## Cr3Sn (space group Pm-3n)
DFT-PBEsol results
volume: 13.3 Å³/atom